First-principles data

Compound & Space group & Functional & Remark & Magnetization M [Bohr magnetons per atom] \\
\hline
trigonal YbBe2N2 & P-3m1 & DFT (r2SCAN) & - & 0.01 \\
FeNi5 & P6322 & DFT (r2SCAN) & - & 1.08 \\
RbCr(C$_2$O$_4$)$_2$·2H$_2$O & C2/m, #12 & r²SCAN+U & the magnetic order is undecided & 0.15 \\
Be$_2$Zr & Fd$\bar{3}$m, #227 & DFT (r2SCAN) & - & 0.35 \\
VMn$_2$NiO$_6$ & R$\bar{3}$, #148 & r²SCAN+rVV10 & the magnetic order is undecided & 0.50 \\
Hg3Te2Se & Cc & r²SCAN+rVV10 & - & 0.00 \\
Bi$_2$F$_9$ & R$\bar{3}$, #148 & r²SCAN+rVV10 & - & 0.00 \\
SrLaRh & P-3m1 & DFT (PBE) & - & 0.00 \\
BeSm$_2$SrO$_5$ & P222$_1$, #17 & hybrid DFT (HSE06) & 4f moments left out & 0.00 \\
elpasolite AlNaK$_2$H$_6$ & - & DFT (r2SCAN) & - & 0.00 \\
α-HoSF & - & DFT (PBE) & 4f moments left out & 0.00 \\
Pt$_4$Hf$_3$ & R$\bar{3}$, #148 & DFT (r2SCAN) & - & 0.00 \\
KTaO$_5$Te & P2$_1$/m, #11 & DFT (r2SCAN) & - & 0.00 \\
SnAg$_2$BaSe$_4$ & I222, #23 & HSEsol & - & 0.00 \\
RuRe$_3$Y$_2$ & R$\bar{3}$m, #166 & DFT (r2SCAN) & - & 0.00 \\
Mn2F5 & P-1 & r²SCAN+U+rVV10 & - & 0.00 \\
MnVSb & P$\bar{6}$2m, #189 & DFT (r2SCAN) & - & 0.32 \\
PtRa$_3$I$_4$ & P6$_3$/m, #176 & r²SCAN+rVV10 & - & 0.00 \\
YTlS$_2$ & R$\bar{3}$m, #166 & DFT (PBE) & - & 0.00 \\
PdRb$_2$I$_4$ & P4/mmm, #123 & r²SCAN+rVV10 & - & 0.00 \\
BiTlF$_4$ & P2$_1$/m, #11 & DFT (r2SCAN) & - & 0.00 \\
AgHgMo2F16 & P-1 & r²SCAN+U & - & 0.00 \\
Nb5TcSi2 & I4/mcm & DFT (r2SCAN) & - & 0.00 \\
ScFeGa5 & P4/mmm & DFT (r2SCAN) & - & 0.00 \\